When ZrTi3O8 (C222) ((010) biaxial strain, ε = +0.8%) is calculated with GFN1-xTB (tight binding) (remark: doubtful), the orientationally averaged effective hole mass (harmonic average) is 3.276 mₑ.
When Y2O3 (P-421c) is calculated with r2SCAN (remark: doubtful), the orientationally averaged effective hole mass (harmonic average) is 3.774 mₑ.
When TaNbO5 (P21/m) (-4.5% biaxial (001) strain at constant perpendicular cell length) is calculated with PBE (remark: doubtful), the orientationally averaged effective hole mass (harmonic average) is 1.770 mₑ.
We ran PBE on GaB3P4 (P-43m) and found that its orientationally averaged effective hole mass (harmonic average) is 0.247 mₑ, its G_Hill is 110.5 GPa, its modulus of elasticity (Hill average) is 258.8 GPa, its elastic stiffness constant C11 is 251.8 GPa and its elastic stiffness constant C12 is 70.65 GPa.
When InAgZr2O6 (I-42m) is calculated with r2SCAN, the orientationally averaged effective hole mass (harmonic average) is 2.263 mₑ.
When SiCO4 (P2) is calculated with PBEsol, the orientationally averaged effective hole mass (harmonic average) is 3.936 mₑ.
We ran PBEsol on Al5P4As (Cm) and found that its orientationally averaged effective hole mass (harmonic average) is 0.361 mₑ.
We ran r²SCAN+D3(BJ)-ATM on TaIrO4 (P21/c) (remark: doubtful) and found that its orientationally averaged effective hole mass (harmonic average) is 1.180 mₑ.
When CsLaSb2O7 (P4/mmm) is calculated with r2SCAN (remark: doubtful), the orientationally averaged effective hole mass (harmonic average) is 1.510 mₑ.
When Al2PAs (P3m1) (strained +1.2% in shear between [0001] and [1-100]) is calculated with PBEsol, the orientationally averaged effective hole mass (harmonic average) is 0.348 mₑ, the elastic strain energy is 0.324 meV atom⁻¹ and the σ_shear is 0.399 GPa.
When Ga2Al2SbAs3 (Fmm2) is calculated with WC, the orientationally averaged effective hole mass (harmonic average) is 0.140 mₑ.
When B2TaNbO8 (I-4m2) (uniaxial [110] strain of +2%, laterally clamped) is calculated with LDA, the orientationally averaged effective hole mass (harmonic average) is 1.820 mₑ, the elastic strain energy is 3.941 meV atom⁻¹ and the uniaxial normal stress (compression negative) is 7.860 GPa.